Calculated properties

* TaMo3S7Se (#156), As on the S site (As_S) (site 3 of 7), substitution level 1/28: GFN1-xTB (tight binding) (remark: doubtful: it relaxed to a cell whose proportions differ from the given one's by over 8%) density of states within about 0.4 eV of the Fermi level 0.266 states/eV per atom
* Sc6SiSe3S2 (C2/m): r²SCAN+SOC density of states within about 0.4 eV of the Fermi level 0.445 states/eV per atom
* LaCoGa6 (P4/mmm), neutral La-on-Co antisite, 32-atom cell, from the pure elements: r²SCAN formation energy 3.38 eV
* Y6CuSe3S2 (#12), C on the S site (C_S), substitution level 1/8: SG4 (remark: doubtful: it includes the strain energy of another functional's geometry) substitution energy 3.25 eV